DFT results

With PBEsol+DMFT, we obtain for orthorhombic NiSe$_2$ (Pbca, No. 61) (keeping the PdSe$_2$ lattice) a largest local d moment surviving at long times in the paramagnet of 0.372 μ_B, a maximum short-time (τ = 0) d-shell moment of 1.110 μ_B and a mass enhancement m*/m of 1.677. Calculations on SnPt4S3Se7 (P3m1) with rev-vdW-DF2 yield an electronic DOS in a window of about ±0.4 eV centered on the Fermi energy of 0.242 states/eV per atom. Calculations on EuCuSF (P4/nmm) with r²SCAN yield a magnetic moment of 1.7 μB per atom. Calculations on SrHfP2O8 (P-3m1) with GGA-PBEsol yield a cell volume per atom of 14 Å^3/atom. Calculations on LiNbO3-type ZnGeO$_3$ (under 3 GPa) with HSE yield a lattice constant a of 5.000 Å, a length of lattice vector c of 12.98 Å, a ρ of 6.593 g/cm³, a mean distance to the closest neighbouring atom of 1.885 Å, a min. Zn–1NN distance of 1.976 Å and a maximum first-shell Zn–neighbour separation r$_{max}$ of 1.976 Å. Calculations on tetragonal Ca$_2$MgAg$_4$Al$_3$ (P-4m2, No. 115) (keeping the Ca$_2$MgAg$_4$Ga$_3$ lattice) with GGA-PBEsol yield a K$_0$ of 62 GPa. With BEEF-vdW, we obtain for skippenite (Bi$_2$Se$_2$Te) an onset of the high-absorption region (α ≥ 10/μm) of 1.326 eV, an optical reflectivity at a wavelength of 589 nm of 59.04 %, an index of refraction at 589 nm of 5.378, an extinction coefficient k at 589 nm of 3.442, an index of refraction at 193 nm of 0.930 and an extinction coefficient k at 193 nm of 1.059. Calculations on monoclinic Ag$_3$TiF$_7$ (Cm, No. 8) with TM (remark: doubtful: it includes the strain energy of another functional's geometry) yield a formation energy from the elements of -2.1 eV/atom. Calculations on trigonal ordered Sn$_{0.375}$Si$_{0.625}$C (P3m1, No. 156) (under 1 GPa) with r2SCAN+rVV10 yield a volumetric strain of -1.024 %. With GGA-PBEsol, we obtain for orthorhombic ordered Fe$_3$Al$_{0.75}$Ga$_{0.25}$ (Imm2, No. 44) (magnetic moments reversed on every other (010) plane) a ρ of 7.660 g/cm³ and a mean distance to the closest neighbouring atom of 2.460 Å. With GGA-PBEsol, we obtain for monoclinic Fe$_2$Pt$_3$Pd$_7$ (C2/m, No. 12) a formation energy from the elements of -0.1 eV/atom. Calculations on YPd5Al4 (P4/mmm) with r2SCAN+SOC (remark: doubtful) yield an electronic DOS in a window of about ±0.2 eV centered on the Fermi energy of 0.370 states/eV per atom. Calculations on hexagonal Y$_3$MnAl$_3$Si$_2$ (P-62m, No. 189) with GGA-PBEsol yield a magnetic moment of 0.2 μB per atom. With r²SCAN, we obtain for hexagonal Pt$_2$Si (P6$_3$/mmc, No. 194) a ρ of 15.41 g/cm³, a mean distance to the closest neighbouring atom of 2.492 Å, a lattice constant a of 4.028 Å, a length of lattice vector c of 6.413 Å and a mean distance between the Pt site and its first-shell neighbors of 2.782 Å. In experiments on Pt2Si (I4/mmm), the density is 16.268 g/cm³ (X-ray). With GGA-PBEsol, we obtain for monoclinic CoRuP$_2$ (P2$_1$/m, No. 11) ([010] axis strained uniaxially by +1%) a cell volume per atom of 12 Å^3/atom. Calculations on orthorhombic AlAg (Pmma, No. 51) with rSCAN (remark: doubtful) yield an average electron speed at the Fermi level of 9.318 10⁵ m/s.